Computed values

hydroxylated (101) face of α-cristobalite (SiO₂) bearing 4.9 Q³ silanols per nm², etch step (*O)3SiF + HCl(g) + H2O(g) → (*O)2SiClF + *OH + H2O(g) (HCl breaking the Si-O back bond, with H2O as the proton's relay), cell area 1.63 nm² / RPBE//r2SCAN+rVV10 (remark: r2SCAN+rVV10 missed its lab check on barriers) / energy of the transition state with respect to the infinitely separated reactants: 1.48 eV / backward barrier from the surface-bound products: 0.47 eV